Computed values

When ordered Hf0.75Zr0.25Se0.75S0.25Te in Cm, No. 8 is calculated with DFT-LDA (remark: doubtful: it includes the strain energy of another functional's geometry), the enthalpy of mixing ΔH_mix from the Cm end members Hf3ZrSe4Te4 and Hf3ZrS4Te4 is 0.814 meV atom⁻¹.